Simulation summary

Task: estimate the r2SCAN meta-GGA result for Nb$_{3}$VAu$_{2}$ intermetallic (P1, no. 1).
Answer: density 11.86 g/cm³ and mean distance to the nearest neighbour 2.735 Å

Q: What does MEAM (force field) give for Mn$_{5}$Ni intermetallic (Amm2, no. 38) (under uniaxial strain of +2% in the [010] direction)?
A: The volume is 12 Å³/atom.

Task: estimate the r2SCAN meta-GGA result for PuRu intermetallic (Pm$\bar{3}$m, no. 221) (under uniaxial strain of +2.4% in the [110] direction) (remark: doubtful; without LO-TO splitting).
Answer: highest zone-center phonon 131 cm-1

Q: What does PET-OMAD-S (machine-learned potential) give for fluorite-type AuGa$_{2}$?
A: The shear modulus (Hill average) is 11.71 GPa, the Young's modulus (Hill average) is 33.59 GPa, the elastic constant C11 is 92.97 GPa, the elastic constant C12 is 80.07 GPa, the elastic constant C44 is 17.45 GPa and the Poisson's ratio (Hill average) is 0.434.

Task: estimate the evGW0@r2SCAN result for CdZn3SnO6 (R3m).
Answer: calculated band gap 1.3 eV

Q: What does DFT-LDA give for ordered Zn$_{0.25}$Cd$_{0.75}$Te (Pm$\bar{3}$m, no. 221)?
A: The volume is 25 Å³/atom.

Q: What does HSE06@PBE give for In$_{2}$AlSb$_{3}$ (indium aluminum antimonide) (Imm2, no. 44)?
A: The calculated band gap is 0.8 eV.

Q: What does HSE06 hybrid DFT give for SrZn$_{5}$Te$_{6}$ (strontium zinc telluride) (C2/m, no. 12) (remark: doubtful: it includes the strain energy of another functional's geometry)?
A: The formation energy is -0.5 eV/atom.